Calculated properties

Compound, Symmetry, Case, Functional, Calculated VBM–CBM gap [eV]
AlGaAsSb, "P3m1, trigonal", "(11-20) surface plane, 8.4 Å film", HSE06@PBE, 1.59